Calculations on SiGeO4 (Cmmm) with PBEsol+U yield a compression modulus of 269 GPa.

With PBE, we obtain for ordered Zr0.5Ti0.5GeSi (F222) ((001)-plane biaxial strain: +0.75%) an average DOS within approximately ±0.2 eV of the Fermi level of 0.360 states/eV per atom, a strain-induced change in total energy of 1.408 meV/atom and an average in-plane stress (tensile positive) of 1.974 GPa.

With HSE06, we obtain for a sheet of Ge2SbAlS5 (+1.6% biaxial strain in its plane) (remark: doubtful) an ionization potential (IP) of 5.17 eV.

With PET-MAD-S 1.6 (machine-learned potential), we obtain for LiGaTaP3 (Ama2) a lowest zone-centre optic mode frequency (negative when imaginary) of -207.3 cm-1.

Calculations on rock-salt VC (Fm-3m) (+1.6% biaxial strain in the (001) plane, other dimensions held) with PBEsol (remark: without LO-TO splitting) yield an ω_max(Γ) of 566 cm-1.

With rigid-ion Morse (force field), we obtain for Mg2GeSiO6 (R3) (-2% biaxial strain in the (0001) plane) a strain-induced change in total energy of 12.29 meV/atom and an average in-plane stress (tensile positive) of -10.60 GPa.

Calculations on MnCoAs (P4/nmm) ((001)-plane biaxial strain: -1%) with MACE-MPA-0 (machine-learned potential) yield a V/N of 13.5 A^3/atom.

Calculations on RuCoNiSi6 (Imm2) with PET-OMat-S (machine-learned potential) yield a lowest zone-centre optic mode frequency (negative when imaginary) of 116.3 cm-1.